First-principles data

Measurements on Si0.5Ge0.5 (alloy, amorphous) find an optical gap of 1.45 eV (film, hydrogenated a-Si,Ge:H, about 50 at.% Ge, glow discharge, Tauc plot). According to HSE06, zinc-blende SiGe (F-43m) (+2% biaxial strain in the (110) plane) has a calculated band gap E_g of 0.97 eV.
According to HSE06, trigonal ordered Cd₀.₅Mg₀.₅S₀.₅Se₀.₅ (P3m1) has a calculated band gap E_g of 2.76 eV.
Experiment gives ZnTe (F-43m) a band gap of 2.3 eV (300 K). According to PBEsol, zinc-blende ZnTe has a calculated band gap E_g of 1.24 eV.
According to HSE06, CuCN2 (Cmcm) (remark: doubtful: it relaxed to a cell whose proportions differ from the given one's by over 8%) has a calculated band gap E_g of 0.00 eV.